Calculated properties

aluminum substituting for indium together with added fluorine near the amorphous HfO₂/amorphous In₂O₃ interface, 3.0 Å into the a-In₂O₃ from interface 1 | TASK (remark: one site in one model; one charge is only metastable; the glass itself may hold the carrier; includes a wider rearrangement of the stack; the same calculation in HSE06 missed its lab check) | 0/-1 trap level above the valence band edge of amorphous In₂O₃ -0.35 eV